Simulation summary

HISS predicts that monoclinic C10H4Cl2N4S4 (space group No. 14) has a calculated bandgap energy of 1.67 eV.
hybrid DFT (HSE06) predicts that CdO (space group P63mc) has a calculated bandgap energy of 1.04 eV. Experiment gives CdO (Fm-3m) an optical gap of 2.29 eV (polycrystal, direct, Burstein-shifted, electron concentration 0.9 to 1.6e20 cm-3, photocurrent quantum yield spectra).
optB88-vdW gives orthorhombic Pb2BiInS5 (space group No. 36) (at the lattice parameters of Ba2BiInS5) a calculated bandgap energy of 1.38 eV.
rev-vdW-DF2 predicts that orthorhombic Ti2I5Br (space group No. 38) (biaxial ε_∥ = +2%, (001) plane) (remark: doubtful: the gap is so narrow that the bands may be crossed or inverted) has a calculated bandgap energy of 0.06 eV.